Calculated properties

[rev-vdW-DF2] bond scission of adsorbed CH2C(C)C(CH)CH2 that gives CH2C(C)C(C)CH2* and H* on ruthenium (10-15) (remark: this method missed its lab check): barrier height from the adsorbed reactant to the transition state = 0.38 eV
[r2SCAN+rVV10//rev-vdW-DF2] the reaction TiH(NH)F* → TiH(NH)* + F* on N/Ti-terminated TiN(100) (remark: the same calculation in rev-vdW-DF2 missed its lab check): barrier height from the adsorbed reactant to the transition state = 1.88 eV
[RPBE//rev-vdW-DF2] Ir–CF3C(O)CC(CF3)O bond cleavage in adsorbed Ir(CF3C(O)CC(CF3)O) on Ir(111), with both fragments staying adsorbed: barrier height from the adsorbed reactant to the transition state = 0.87 eV
[optB88-vdW//rev-vdW-DF2] decomposition SiFI* → SiI* + F* over Si-terminated IrSi(011), indexed with b < a < c (remark: the same calculation in rev-vdW-DF2 missed its lab check): barrier height from the adsorbed reactant to the transition state = 0.51 eV
[r2SCAN+rVV10//rev-vdW-DF2] the reaction Ru(acac)2* → Ru(acac)* + acac* on Ru/Si-terminated CsCl-type RuSi(110), acac: acetylacetonate (remark: the same calculation in rev-vdW-DF2 missed its lab check; the surface itself rearranges; DFT didn't follow the whole path): barrier height from the adsorbed reactant to the transition state = 0.95 eV
[rev-vdW-DF2] the reaction HCO* → CH* + O* on Pt(111) (remark: this method missed its lab check): barrier height from the adsorbed reactant to the transition state = 1.96 eV
[RPBE//rev-vdW-DF2] the reaction Ti(CH3CH(CH3)O)* → Ti(CH3C(CH3)O)* + H* on Si-terminated C49-TiSi2(021) (axes a < c < b) (remark: the barrier may be too low, as DFT didn't follow the whole path): barrier height from the adsorbed reactant to the transition state = 1.23 eV
[RPBE//rev-vdW-DF2] CH3N_ads → CH2N_ads + H_ads on silicon-terminated Mo5Si3(110): barrier height from the adsorbed reactant to the transition state = 1.17 eV
[optB88-vdW//rev-vdW-DF2] the reaction SiClI* → SiI* + Cl* on Si-terminated hexagonal MoSi2(10-11) (remark: the same calculation in rev-vdW-DF2 missed its lab check; the surface itself rearranges): barrier height from the adsorbed reactant to the transition state = 0.38 eV
[optB88-vdW//rev-vdW-DF2] loss of one F atom from adsorbed SiH2F2 to the Co/Si-terminated CoSi(100) surface, leaving SiH2F* and F* (remark: the same calculation in rev-vdW-DF2 missed its lab check; it probably has a faster way to split): barrier height from the adsorbed reactant to the transition state = 0.52 eV, ETS − E(gas-phase reactant) = -0.63 eV
[rev-vdW-DF2] the reaction Al(C2H5)* → Al* + C2H5* on Al/Ir-terminated IrAl(110) (remark: this method missed its lab check; a much lower path may exist): barrier height from the adsorbed reactant to the transition state = 1.51 eV
[optB88-vdW//rev-vdW-DF2] reaction (EtCp)* → cyclo[C(CHCH3)CHCHCHCH]* + H* on Al-terminated RuAl(100) (remark: the same calculation in rev-vdW-DF2 missed its lab check): barrier height from the adsorbed reactant to the transition state = 1.08 eV
[RPBE//rev-vdW-DF2] dissociation of adsorbed cyclo[CH2CH2CH2CHCH] into cyclo[CH2CH2CHCHCH]* and H* on Co(0001) (remark: the reactant is unbound in this method, so this means little): barrier height from the adsorbed reactant to the transition state = 0.61 eV
[r2SCAN+rVV10//rev-vdW-DF2] dissociation step Al(N(CH3)2)2I(ad) → Al(N(CH3)2)2(ad) + I(ad) on the Al-terminated γ-TiAl(110) slab (remark: the same calculation in rev-vdW-DF2 missed its lab check; the slab's lower magnetic state isn't used): barrier height from the adsorbed reactant to the transition state = 0.27 eV, ETS − E(gas-phase reactant) = -2.83 eV
[RPBE//rev-vdW-DF2] CHNH2* fragmentation step giving NH2* + CH* on a NiAl(110) slab with an Al/Ni mixed termination: barrier height from the adsorbed reactant to the transition state = 0.84 eV
[RPBE//rev-vdW-DF2] the reaction AlH(N(CH3)3)* → AlH* + N(CH3)3* on Mo(110): barrier height from the adsorbed reactant to the transition state = 1.25 eV